Calculated properties

At the r2SCAN+rVV10 level, the reaction O-[C6H11]* + Ru(EtCp)2 → O-Ru(EtCp)* + [C6H11]EtCp (Ru(EtCp)2 = bis(ethylcyclopentadienyl)ruthenium) at a full inhibitor layer of 3-hexyne (bound by hexyne + H* → C6H11*; 2.5 per nm²), less one molecule per cell, on amorphous HfO2 surface with an OH density of 6.7 nm⁻² (1.19 nm² cell) (remark: one patch of a glass that a learned potential made) shows a distance between the two reacting carbon atoms at the transition state of 2.03 Å, a d(Ru–O) of the reacting pair at the TS of 2.16 Å, a d(C–O) of the reacting pair at the TS of 1.38 Å, a reacting ruthenium–carbon distance at the transition state, shortest of 5 of 2.14 Å and a r_TS(Ru–C), longest of 5 reacting contacts of 3.02 Å. At the r2SCAN with HSE06 band edges level, a Na interstitial (Na_i) in hexagonal GeO2 (in the growth that favours it most, with chemical potentials relative to the elements of -2.09 eV for Na) (remark: a lower state may be missing; not checked against measurements) shows a formation energy at the VBM for charge state +1 of -3.23 eV and an energy of defect formation with the Fermi level at the gap centre of -0.49 eV. At the HSE06 (relaxed in HSE06) level, the O-site F dopant in a-InGaZnO4 (at an O site originally bonded to Ga at 1.86 Å, Zn at 1.97 Å, In at 2.21 Å, Fermi level at the conduction band minimum, against ½F2 and ½O2) (remark: a learned potential made the glass; not checked against measurements; one site in one model; includes a lasting rearrangement of the glass) shows a defect formation energy, q = -1 of 0.88 eV. According to ωB97X-D3(BJ), gaseous AlMe(NiPr2)⁻ (singlet, anion of: (diisopropylamido)(methyl)aluminium) has a q_Hirshfeld(Al) of -0.15 e, a Hirshfeld charge of the methyl ligand of -0.38 e and a Hirshfeld charge on the diisopropylamido ligand of -0.47 e. According to HSE06, O-site N in amorphous In-Ga mixed oxide ([In]:[Ga] = 1:5) (at an O site originally bonded to Ga at 1.84 Å, Ga at 1.90 Å, Ga at 1.98 Å, Fermi level at the conduction band minimum, against ½N2 and ½O2) (remark: a learned potential made the glass; not checked against measurements, and a related check on crystals missed; one site in one model) has a defect formation energy, q = +1 of 5.46 eV. At the r2SCAN-D4//ωB97X-D3(BJ) level, the gas-phase dissociative electron attachment e⁻ + SbEt2 → SbEt + C2H5⁻ (remark: not checked against measurements) shows a thermochemical threshold at 0 K of 2.35 eV. According to r2SCAN, interstitial H next to interstitial O in 4H-SiC in P63mc (4H polytype, charge +1, Cs symmetry, local vibrational mode: the highest of 7, mainly a stretch of C-H) has a harmonic wavenumber of 3038 cm^-1, a harmonic vibrational frequency of the deuterated defect (H → D) of 2224 cm^-1 and a harmonic LVM frequency ω with ¹³C instead of ¹²C at one C neighbor 1.09 Å from the defect H atom of 3030 cm^-1. According to transition-state theory on rev-vdW-DF2//r2SCAN+rVV10, the reaction [CH3O3S]* + Ru(tmm)(CO)3 → [CH3O3S]Ru(tmm)(CO)2* + CO (Ru(tmm)(CO)3 = tricarbonyl(trimethylenemethane)ruthenium) at a full inhibitor layer of methanesulfonic acid (bound by MeSO3H + OH* → CH3SO3* + H2O; 3.4 per nm²), less one molecule per cell, on amorphous SiO2 surface with an OH density of 4.1 nm⁻² (1.45 nm² cell, gas at 10 Pa) (remark: not checked against measurements; an unconfirmed saddle; one patch of a glass that a learned potential made; the slab has a lower form; with estimated vibrations) has a log10 of the net rate per site in s⁻¹ at 150 °C, for this reaction in the absence of competing ones of -17.5, a log10 of the net rate per site in s⁻¹ at 250 °C, for this reaction in the absence of competing ones of -14.5 and a log10 of the net rate per site in s⁻¹ at 350 °C, for this reaction in the absence of competing ones of -12.4. According to r2SCAN+rVV10, a Pbcn Hf0.5Zr0.5O2 (010) slab in vacuum (6 cation layers) (indexed on a 4.9 × 5.7 × 5.2 Å cell, Hf and Zr in alternate planes, with 1 H2O taken up on each face per 26 Å² cell) (remark: not checked against measurements; it may have no barrier to the lower form; only metastable) has an energy with respect to the bulk monoclinic (P21/c) phase and isolated H2O at 0 K of 333.6 meV per cation and an excess energy over the most stable geometry identified for the same slab of 123 meV per cation. At the transition-state theory with Eckart tunneling on PBE0-D3(BJ)//ωB97X-D3(BJ) level, the bimolecular oxidative-addition reaction between W(CO)5(g) and SiH2Cl2(g) producing WH(SiHCl2)(CO)5(g) (remark: the same calculation in ωB97M-V missed its lab check on rates; overstated, as the saddle lies below the reactants; may be far slower at low pressure) shows a log10 k at 100 °C (high-pressure limit, k in cm³ molecule⁻¹ s⁻¹) of -11.4, a log10 k at 200 °C (high-pressure limit, k in cm³ molecule⁻¹ s⁻¹) of -12.2, a log10 k at 300 °C (high-pressure limit, k in cm³ molecule⁻¹ s⁻¹) of -12.6 and a log10 k at 400 °C (high-pressure limit, k in cm³ molecule⁻¹ s⁻¹) of -13.0. According to HISS, missing O atom with 2 F atoms added, near the boundary of amorphous HfO2 on amorphous InGaZn4O7 (1.8 Å into the amorphous HfO2 from interface 1) (remark: one site in one model; shallow levels aren't counted) has a most stable charge state over the full E_F range of the a-InGaZn4O7 bandgap of 0.00 e. According to r2SCAN, an In atom (neighbours O at 2.15, 2.17, 2.19 and 2.24 Å; H at 1.80 Å; nearest metal Zn at 2.96 Å; 1.8 Å from the defect) at interstitial H (charge -1; as H on metal; nearest metals In at 1.8 Å, Zn at 2.3 Å, Zn at 2.7 Å, Zn at 2.9 Å and Zn at 3.0 Å) in amorphous In-Zn-O with In:Zn = 1:1 (remark: not checked against measurements; a learned potential made the glass; usually not the lowest form at this charge; includes a lasting rearrangement of the glass; without the cell's charged background, about 0.2 eV higher per unit of positive charge; with the core hole its sign may differ) has an In 1s binding energy shift in the initial-state approximation, relative to the In mean in the pristine film of -0.12 eV and an initial-state In 1s core-level binding energy shift relative to the same atom in the defect-free structure of 0.02 eV. According to r2SCAN+rVV10, the etch step (*Si)2(*SiH)CF + HF(g) → (*Si)(*SiH)CHF + *SiF (HF breaking the C-Si back bond; C in place of the reacting Si atom) on silicon (100) surface in the 2×1 reconstruction with one hydrogen atom at each end of every dimer (1.18 nm² cell) has a newly formed C–H bond distance in the product state of 1.08 Å and a newly formed Si–F bond distance in the product state of 1.63 Å. At the HSE06 level, an O vacancy with added N near the interface of orthorhombic Hf0.5Zr0.5O2(100) on amorphous SiO2 (0.7 Å into the orthorhombic Hf0.5Zr0.5O2 from interface 1) (remark: one site in one model; not checked against measurements) shows a N binding energy at fixed charge state q = 0 (free-atom reference, positive = bound) of 5.96 eV and a binding energy (positive if bound) relative to a free N atom (Fermi level at the CBM of orthorhombic Hf0.5Zr0.5O2) of 8.70 eV. At the transition-state theory on rev-vdW-DF2//r2SCAN+rVV10 level, bis(ethylcyclopentadienyl)ruthenium adsorbed on a full inhibitor layer of diethyl sulfide (bound by Et2S → C4H9S* + ½ H2; 2.7 per nm²), less one molecule per cell, on clean copper (111) surface (1.48 nm² cell, gas at 10 Pa) (remark: not checked against measurements; with estimated vibrations) shows a log10 of the fractional coverage of physisorbed or chemisorbed intact molecules in equilibrium with the gas at 250 °C, not counting reactions of -7.1. At the r2SCAN+rVV10 level, a C atom (in C6H15NSi; bonded to H, N and 2 C; one of 2 alike) of reacted SiH3(NiPr2) (split into C6H16NSi (on N and Ta) and H (on Ta)) on distorted, bare (100) slab of cubic TaN (coverage 0.65 per nm²) (remark: the thin slab distorts; the surface is metastable, as it has a lower form; other products may be lower) shows a d_C-H of 1.09 Å, a d_C-N of 1.51 Å, a C-C bond length (min) of 1.52 Å, a longest C–C bond length of 1.53 Å and a vertical distance above the highest heavy atom of the adsorbate-free surface of 2.4 Å. At the rev-vdW-DF2 level, adsorbed Cl atoms on the Si-terminated PtSi(011) facet (b < a < c setting) (1.58 nm² cell) shows a Φ at 0.6 adsorbates per nm² of 5.14 eV, an average Bader charge per adsorbate at a coverage of 0.6 nm⁻² of -0.72 e, a Φ at 2.5 adsorbates per nm² of 5.34 eV, an average Bader charge per adsorbate at a coverage of 2.5 nm⁻² of -0.71 e, a Φ at 3.8 adsorbates per nm² of 5.43 eV and an average Bader charge per adsorbate at a coverage of 3.8 nm⁻² of -0.71 e. At the ωB97M-V//r2SCAN+rVV10 with a CCSD(T) cluster correction level, the reaction Si-H* + SiHCl3 → Si-Cl* + SiH2Cl2 on Si0.5Ge0.5(100)-(2×1):H (1 H per dimer atom) (1.22 nm² cell) (remark: r2SCAN+rVV10 missed its lab check on barriers; one random arrangement of the alloy) shows a transition-state energy relative to the separated reactants of 1.36 eV. According to r2SCAN, the nitrogen-on-oxygen substitutional defect in amorphous indium-gallium-zinc oxide (In:Ga:Zn molar ratio of 2:1:1) (at an O site originally bonded to Ga at 1.86 Å, Ga at 1.88 Å, Zn at 2.10 Å, In at 2.14 Å, Fermi level at the conduction band minimum, against ½N2 and ½O2) (remark: a learned potential made the glass; not checked against measurements, and a related check on crystals missed; one site in one model) has a defect formation energy, q = +1 of 5.43 eV and a defect formation energy, q = -1 of 3.90 eV. According to r2SCAN, an O atom (bonded to 3 In; 1.65 Å from the defect) at an O vacancy holding two H (charge +2; as one H on metal and a hydroxyl; the missing O was bonded to 2 In, 1 Ga and 1 Zn; nearest metals Ga at 1.9 Å, Zn at 2.4 Å, In at 2.7 Å, In at 3.0 Å and In at 3.7 Å) in amorphous In-Ga-Zn oxide (In:Ga:Zn = 3:2:1) (remark: such values missed their lab check; a learned potential made the glass) has a ¹⁷O quadrupole coupling C_Q (eQV_zz/h) of 3.14 MHz and an EFG asymmetry parameter η of 0.27. According to PBE0-D3(BJ)//ωB97X-D3(BJ), the Fe(CO)4 + Br channel of gas-phase FeBr(CO)4 dissociation (remark: not checked against measurements; a ground state's spin is unsure) has a dissociation energy at 0 K of 2.65 eV. At the RPBE on rescaled r2SCAN geometries (VASP) level, Pd on Ru's site at the intrinsic stacking fault on (111) in Ru in Fm-3m (relative to its site in the bulk) (remark: not checked against measurements) shows an E_seg (hexagonal stacking, 1.1 Å from the fault midplane) of 0.412 eV, a site energy ΔE in a cubic (ABC) stacking environment, 3.2 Å from the central plane of the planar defect of 0.081 eV and a site energy ΔE in a cubic (ABC) stacking environment, 5.4 Å from the central plane of the planar defect of -0.047 eV. According to HSE06 on r2SCAN geometries, a Ga atom (bonded to 5 O at 1.85 to 2.03 Å) in amorphous In-Ga-O with In:Ga = 3:1 (defect-free, quenched sample 4) (remark: such values missed their lab check; a learned potential made the glass; the sign means little, as η is near 1) has a NQCC C_Q for Ga-71 of -6.2 MHz. At the DD-RSH-CAM level, a Na dopant on an In site (Na_In) in indium antimonide InSb (remark: this charge state isn't settled) shows a nearest-neighbor Na-Sb distance (charge state 0) of 2.92 Å, an off-center displacement of Na (charge state 0) of 1.31 Å, a nearest-neighbor Na-Sb distance (charge state -2) of 2.99 Å and an off-center displacement of Na (charge state -2) of 2.46 Å. At the HSE06 level, Ti substitutional at the Hf site of freestanding single-layer 1T-HfSe2 shows a charge state with the lowest formation energy at midgap E_F of 0.00 e, a highest accessible stable charge state q of 0.00 e and a most negative stable charge state of -1 e. According to HSE06 ΔSCF on r2SCAN+rVV10 geometries, a surface Ti atom (bonded to 5 O, and to N of the adsorbate; 1.1 Å below the adsorbate-free surface's top heavy atom) beside the adsorbed product of the step Hf(NMe2)4 → Hf(NMe2)3* + NMe2* on bare r-TiO2(110) (rutile phase) (coverage 0.87 per nm²) (remark: its lab check passed, but had no case like this; the product may have lower forms; less sure, as electrons probably drifted into a level that the hole pulls down; less sure for a transition metal in a compound) has a binding energy offset of the titanium 2p3/2 photoemission peak from the substrate's own peak of 0.06 eV. At the PBE0-D3(BJ)//ωB97X-D3(BJ) level, gaseous GaH3(OMe2) (name: (dimethyl ether)trihydridogallium) (remark: not checked against measurements; the ion is at best metastable) shows a VDE of the anion (dissociated into weakly bound fragments) of 1.13 eV. According to ωB97M-V/SMD//B3LYP-D4, the aqueous cleavage of the Si-Si bond of SiF-Si under the dimer of a nine-atom cage cut from Si(100) and capped with H (a cluster model of silicon) by OH⁻ (3 further explicit waters, etchant at 1 mol/L, associative path) (remark: this method missed its lab check) has a free energy of the product complex with respect to the isolated reactants at 25 °C of -113.8 kJ/mol. At the HISS level, an O vacancy with added H near the interface of amorphous HfO2 on amorphous SiO2 (1.2 Å into the amorphous HfO2 from interface 1) (remark: one site in one model; a metastable level in HSE06; the passivant doesn't stay bonded at the defect; includes a wider rearrangement of the stack; the same calculation in HSE06 missed its lab check) shows a Fermi level above the amorphous HfO2 VBM at which charge states +3 and +2 have equal formation energy of 5.08 eV. At the BEEF-vdW on rescaled rev-vdW-DF2 geometries level, P in place of one Ni atom 4.3 Å below the Al-terminated NiAl(100) surface (remark: the same calculation in rev-vdW-DF2 missed its lab check on pure metals; the clean slab may be magnetic) shows a P-for-Ni substitutional energy with μ(P) = E(PH3, gas) − (3/2)E(H2, gas) and μ(Ni) = E(FM bulk Ni) per atom of 2.14 eV. At the rev-vdW-DF2 level, the band of the Si-N stretch of NH2 bonded to Si (mixed with the motion of the slab's own bonds; 2 modes per cell) at the reacting site before the step N-H* + SiMe2(NMe2)2 → N-SiMe2(NMe2)* + HNMe2 on β-Si3N4(0001) with 6.0 NH2 and 6.0 NH per nm² (1.5 nm² cell) shows a mean bond length ⟨r⟩ of the stretching bonds of 1.741 Å. According to r2SCAN, V_Ta-mediated Ru_Ta diffusion in tantalum nitride Ta4N3 in I4/mmm (an ordered alloy) (remark: not checked against measurements; activation energies built on it missed their lab check) has a barrier to migration parallel to the (001) plane of 3.95 eV, an upper limit on the migration energy for diffusion in all three dimensions of 4.34 eV and a peak energy of the highest impurity–vacancy exchange step, measured from the most strongly bound impurity–vacancy pair of 1.70 eV.